Compound  Symmetry  Theory  μ_n at 300 K from AMSET [cm²/Vs]  n-type PF_max at 300 K calculated with AMSET [μW/(cm K²)]  AMSET thermopower at n = 10¹⁹ cm⁻³ and T = 300 K [uV/K]  ZT at optimal n-type doping (T = 300 K, assumed κ_L)  Second-best-axis μ_n at 300 K computed with AMSET [cm²/Vs]  Polar optical phonon scattering rate of electrons in the pure crystal at 300 K [per ps]
BiInTe  Pnma, no. 62  AMSET without the carriers' screening of phonons (r2SCAN's bands fitted to HSE06's, with spin-orbit coupling)  518  14.7  -182  0.35  593  16.6
ZnBe₂Te₃  Cc, no. 9  AMSET without the carriers' screening of phonons (r2SCAN's bands fitted to HSE06's, with spin-orbit coupling)  185  17.1  -279  0.36  240  20.0
Sb₂TeSe₂  R3̄m, no. 166  AMSET without the carriers' screening of phonons (r2SCAN's bands fitted to HSE06's, with spin-orbit coupling)  684  15.8  -147  0.28  930  23.2
BiScS3  R3c  AMSET without the carriers' screening of phonons (r2SCAN's bands fitted to HSE06's, with spin-orbit coupling)  15  2.7  -297  0.08  11  99.0